Computed values

| compound | space group | case | functional | result |
|---|---|---|---|---|
| TaWN2 | Imm2 | +2.25% shear strain between [100] and [001] | PBE | density of states within about 0.2 eV of the Fermi level 0.355 states/eV per atom; mean Fermi velocity 5.360 10⁵ m/s; energy relative to the unstrained cell 3.852 meV/atom; shear stress 5.088 GPa |
| CdZn2O3 | I-4m2, tetragonal | -0.75% biaxial strain in the (001) plane | LDA | energy relative to the unstrained cell 0.369 meV/atom; mean in-plane stress, positive in tension -0.634 GPa |